Computed values

Q: What does CCSD(T)//PBE0-D3(BJ) give for the gas-phase reaction Li(OAc) → Li + OAc (remark: not checked against measurements; the program warned about an electronic state)?
A: The bond dissociation enthalpy at 298 K is 509.8 kJ/mol.